DFT results

Compound  System  Method  Remark  Result
near-interface V_O, amorphous Al₂O₃ on 1L WSe₂  site with bonds to 3 Al in the amorphous Al₂O₃ layer, 4.8 Å from interface 1, EF at the top of the monolayer WSe₂ valence band, with respect to O₂ molecules  HSE06+D3(BJ)  one site in one model; includes a wider rearrangement of the stack; a lower structure may be missing; not checked against measurements  E_form(q = +2) 4.51 eV
AlN(0001) surface with hydrogen adatoms  neutral B atom on Al's site, 75% H coverage of the top-layer atoms, lateral cell area 1.00 nm²  r²SCAN+rVV10  this method missed its lab check  surface segregation energy from the fifth atomic layer to a covered site (negative if favourable) -0.99 eV; segregation energy from the fifth atomic layer to a threefold top-layer site (negative if favourable) -1.28 eV; energy change on moving the solute from the fifth to the third atomic layer (negative if favourable) -0.20 eV
Rh(111) surface carrying 16.1 adsorbed oxygen atoms per nm², with no termination before adsorption  simulation cell with a 0.75 nm² cross-section parallel to the surface  r²SCAN+rVV10  from a provisional projection; r2SCAN+rVV10's magnetism here may be an artefact  back-bond strength as mean ICOHP before modification, Rh–Rh bonds that stay intact at surface Rh bonding to 3 added O -1.27 eV; average back-bond ICOHP to Rh after surface modification (unbroken bonds, surface Rh with 3 added O) -0.89 eV
W_6 on clean RuAl(110)  unreacted on the surface  DFT (PBEsol)  the same calculation in r2SCAN+rVV10 missed its lab check  E(heaped or upright) − E(flat-lying) 0.03 eV
MoO₂Br₂* on Si-terminated tetragonal MoSi₂(112) precovered with 16.9 Si*/nm²  1.24 nm² of surface per periodic cell  optB88-vdW//rev-vdW-DF2  the same calculation in rev-vdW-DF2 missed its lab check on clean surfaces; the surface itself rearranges; the layer rearranges into a lower form than its reference; the layer has a lower arrangement that the search missed  E_ads (negative if bound) -2.60 eV
Si,Ce-codoped polar orthorhombic Hf₀.₅Zr₀.₅O₂ (Pca2₁) with 6.25% Si and 6.25% Ce on the cation sites  zero stress, one Hf₁₄Zr₁₄Si₂Ce₂O₆₄ special quasirandom structure (SQS)  r²SCAN+rVV10  -  mean strain-clamped static permittivity, electronic plus ionic 27.0; low-frequency dielectric constant along [100], the long axis, at constant strain 20.4; constant-strain static dielectric constant, b-axis component 27.4; static relative permittivity εr along the polar c-axis at constant strain 33.2
coherent epitaxial Si₀.₅Ge₀.₅ film on Si(001)  Ge atom (bonded to 4 Si at 2.39 to 2.40 Å; 3.8 Å from the defect's centre; 0.7 Å into the Si0.5Ge0.5 from the interface) at a Si vacancy (charge -1; spin moment 1 μB; 3.5 Å into the Si0.5Ge0.5 from the interface) in a stack  r²SCAN ΔSCF on HSE06 geometries  atoms' shifts narrowly missed their lab check; one small model of the interface; the mean of any spin-split line  EB(Ge 2p) − ⟨EB⟩(Ge 2p inside defect-free Si₀.₅Ge₀.₅) -0.39 eV
ZrI₄* → ZrI₃* + I* step on Al-terminated D0₂₃-ZrAl₃(110)  -  optB88-vdW//rev-vdW-DF2  this method puts whole depositions too far uphill  ΔE_rxn (species adsorbed separately) 0.07 eV
F transport along the (11-24)/[1-100] symmetric tilt grain boundary in hexagonal close-packed Ru  -  DFT (PBEsol)  the same calculation in r2SCAN missed its lab check  F_i migration barrier, [1-100] direction 1.32 eV; F_i migration barrier, [22-4-3] direction 1.23 eV
5-atom Mn cluster on the clean buckled-dimer Si(100)-p(2×2) surface  most stable structure located, not reacted with the substrate  DFT (PBEsol)  the same calculation in r2SCAN+rVV10 missed its lab check; an atom lies within the surface; the flat form isn't level  E_bind per atom, free-atom reference (positive = stable) 3.67 eV
interstitial H in amorphous In-Sn oxide (In:Sn = 1:1)  charge -1, with H bonded to Sn at 1.83 Å, In at 2.17 Å, and 2.45 Å from the nearest O  DFT (r2SCAN)  a learned potential made the glass; this method's wavenumbers just missed their lab check  highest harmonic wavenumber of H 1486 1/cm; QTAIM charge of H -0.46 e
4H-SiC(11-20) with 3.7 O per nm² adsorbed onto the initially bare surface  reaction H2O(g) → O(surface) + H2(g), simulation cell with a 1.07 nm² cross-section parallel to the surface  r²SCAN+rVV10  this method missed its lab check on metals; a lower structure may exist; a rebuilt layer, which a real surface needn't reach  ΔEr averaged over coverage from 0 to this value -1.61 eV